Computed values

monoclinic SrWO₄ [C2/c, no. 15], substitutional Lu on the Sr site (LuSr), 1 in 4 / DFT (PBEsol) (remark: doubtful: the cell isn't fully relaxed) / energy of substitution 1.00 eV
B20 PdAl, substitutional Ni on the Al site (NiAl), 1 in 16 / HSE06 hybrid DFT / energy of substitution 2.47 eV
kotulskite (PdTe) [P6₃/mmc, no. 194], substitutional W on the Pd site (WPd), 1 in 16 / r2SCAN meta-GGA / energy of substitution 2.25 eV
stannite Cu₂HgGeS₄, substitutional Te on the S site (TeS), 1 in 16 / PET-MAD-S 1.6+D3(BJ) (machine-learned potential) / energy of substitution 0.97 eV
orthorhombic Cd₆SSe₂Te₃ [Pmm2, no. 25], substitutional Cl on the Se site (ClSe), 1 in 4 / mBEEF (remark: doubtful: it includes the strain energy of another functional's geometry) / energy of substitution 0.42 eV
chalcopyrite CuInTe₂, substitutional Cd on the Cu site (CdCu), 1 in 8 / r²SCAN+D3(BJ)-ATM / energy of substitution 0.32 eV
orthorhombic Cu₂FeGeSe₄ [Fmm2, no. 42], substitutional Bi on the Ge site (BiGe), 1 in 4 / r2SCAN meta-GGA / energy of substitution 0.79 eV
monoclinic Rh₅Pt₇ [C2/m, no. 12], substitutional Al on the Pt site (AlPt) (next to 6 Pt and 6 Rh), 1 in 21 / HSE06 hybrid DFT / energy of substitution -3.42 eV
tetragonal ordered Ge₀.₂Si₀.₈ [I4₁/a, no. 88], substitutional As on the Ge site (AsGe), 1 in 8 / r²SCAN+SOC / energy of substitution 0.53 eV
rhombohedral HfPd₄Al₃ [R3̄m, no. 166], substitutional Ta on the Hf site (TaHf), 1 in 4 / BEEF-vdW / energy of substitution 1.42 eV
tetragonal MnAl [P4/mmm, no. 123], substitutional Sc on the Mn site (ScMn), 1 in 16 / MACE-MPA-0 (machine-learned potential) / energy of substitution 0.60 eV
Ti₅Al₂C₃ MAX phase, substitutional Pd on the Al site (PdAl), 1 in 8 / HSE06 hybrid DFT / energy of substitution 0.38 eV
rhombohedral Ti₄W₄C₅ [R3m, no. 160], substitutional O on the C site (OC) (site 2 of 3), 1 in 10 / r2SCAN meta-GGA / energy of substitution -1.96 eV
ScPt6Al [P4/mmm], Ag substituting for Pt (next to 4 Al and 8 Pt), 1 in 24 / SOGGA / energy of substitution 0.71 eV
tetragonal FrMnSb [P4/nmm, no. 129], substitutional Si on the Sb site (SiSb), 1 in 8 / HSE06 hybrid DFT / energy of substitution 2.19 eV
rhombohedral MgPbF₆ [R3̄, no. 148], substitutional Sn on the Pb site (SnPb), 1 in 4 / MACE-MPA-0 (machine-learned potential) / energy of substitution -3.06 eV
BaCdOSe [P63mc], Al substituting for Cd, 1 in 8 / DFT (PBEsol) / energy of substitution -0.86 eV
tetragonal zircon BiVO4 [I41/amd], Hf substituting for Bi, 1 in 6 / HSE06 hybrid DFT (remark: doubtful: it includes the strain energy of another functional's geometry) / energy of substitution -4.96 eV
UO₂F₂, substitutional Se on the F site (SeF) in a sheet, 1 in 14 / r2SCAN meta-GGA / energy of substitution 5.92 eV
cubic V₂WFe [Fm3̄m, no. 225], substitutional Ti on the vanadium site (Ti(V)), 1 in 16 / rev-vdW-DF2 (remark: doubtful: it includes the strain energy of another functional's geometry) / energy of substitution -0.23 eV
L12 VPd₃, substitutional K on the vanadium site (K(V)), 1 in 8 / DFT (PBEsol) / energy of substitution 1.84 eV
monoclinic Ba₂SrTaO₆ [P2₁/c, no. 14], substitutional K on the Sr site (KSr), 1 in 4 / PET-OMAD-S (machine-learned potential) / energy of substitution 5.00 eV
A15 Ta₃Au, substitutional Na on the Au site (NaAu), 1 in 8 / BEEF-vdW / energy of substitution 3.62 eV
Ba2In2O5 [C2/m], Ga substituting for In, 1 in 8 / r²SCAN+rVV10 (remark: doubtful: it includes the strain energy of another functional's geometry) / energy of substitution -0.70 eV